At the r2SCAN+rVV10 level, 1L MoS2, adsorbed hydrogen at an areal density of 2.9 atoms/nm² (1.40 nm² cell) (remark: a rebuilt layer, which a real surface needn't reach; from a provisional projection) shows a mean ICOHP per H–Mo bond, added H with 2 Mo neighbours of -2.07 eV and a mean H-Mo bond order (ICOBI) for added H bonded to 2 Mo of 0.34.